{"compound": "silicon-I", "system": "Pt_Si-Bi_Si complex, charge 0, spin 1/2, about Cs symmetry, nucleus: Pt with 3 Si at 2.31 to 2.33 Å and 1 Bi at 2.65 Å, part of the defect and with the most spin", "method": "r2SCAN on HSE06 geometries", "remark": "transition-metal guests' couplings missed their lab check; the ground state is unsure; much of the isotropic part may be the PAW potential's error; the orbital term is left out, and may be large; in a test radical the isotropic part was over 25% off the all-electron value", "isotropic hfcc for ¹⁹⁵Pt [MHz]": 1852}